Calculations on a neutral Se vacancy in CsAuCdSe2 in C2/m (30-atom cell, from the pure elements) with r²SCAN yield a defect formation enthalpy ΔHf of 2.0 eV.
With r²SCAN, we obtain for a neutral Pt vacancy (site 1 of 4) in Ta2Pt9Ag in P4/mmm (24-atom cell) an electronic density of states near the Fermi level (within about 0.4 eV) of 0.448 states/eV per atom.